Simulation summary

WC predicts that GeZrTi2O8 in Cmm2 has a calculated bandgap of 1.6 eV. PBE+D3(BJ) gives Ti2SeTe3 in P3m1, no. 156 a lowest zone-center optical phonon frequency (negative if imaginary) of 22.15 cm^-1.